## β-N4Si3, palladium-on-silicon substitution
DD-RSH-CAM results
remark: less sure for a partly filled d or f shell; a charge may not be stable; the carriers may be the host's own
ε(+/2+) − E_v: 0.08 eV
E_c − ε(+/2+): 6.80 eV

## 2H-S2W in P63/mmc, no. 194, chlorine in an interstitial position
r2SCAN+rVV10 with HSE06 band edges results
remark: a lower state may be missing
ε(-/+) − E_v: 0.41 eV
E_c − ε(-/+): 1.17 eV

## substitutional N at the O site in a-InGaZnO with In:Ga:Zn = 10:1:1, site mean
r2SCAN results
remark: a learned potential made the glass; not checked against measurements, and a related check on crystals missed
ε(-/+) − E_v: 0.77 eV

## β-Ga2O3, fluorine-on-oxygen substitution, 4i lattice site, nearest-neighbour shell of 3 Ga atoms, mean separation 1.91 Å
r2SCAN with HSE06 band edges + a hydrogenic model with r2SCAN's band mass results
remark: the host's gap may be too narrow; this method missed its lab check
ε(0/+) − E_v: 4.17 eV
donor ionization energy (0/+): 0.03 eV

## monoclinic HfO2 in P21/c, no. 14, aluminum-on-hafnium substitution adjacent to a nitrogen-on-oxygen substitution, lowest-energy configuration for each charge state
DD-r2SCAN results
remark: not checked against measurements
ε(2+/3+) − E_v: 1.95 eV
dε(+3/+2)/dP, referenced to the VBM: -11 meV/GPa
pressure coefficient of the depth of the (+3/+2) charge transition level below the conduction band edge: 18 meV/GPa

## Sn on P's site in free-standing monolayer phosphorene
r2SCAN+rVV10 results
remark: depends on the cell's size; such values missed their lab check
acceptor ionization energy (-/0): 0.54 eV
E_c − ε(-/0): 0.49 eV
Fermi-level position of the 0/-1 charge-state transition, with the vacuum level as zero: -4.66 eV

## ZB AsGa, iridium in an interstitial position, μ_tot(q = +1) = 2 μB, μ_tot(q = 0) = 1 μB, q = +1 in a metastable atomic configuration
DD-r2SCAN results
remark: the spin is unsure
ε(0/+) − E_v: 0.37 eV
donor ionization energy (0/+): 0.98 eV

## an adatom of F on free-standing monolayer 1T-SnS2
r2SCAN+rVV10 results
remark: the same atoms are lower as another defect; such values missed their lab check
ε(-/+) − E_v: 1.05 eV
E_c − ε(-/+): 0.90 eV
Fermi-level position of the +1/-1 charge-state transition, with the vacuum level as zero: -6.06 eV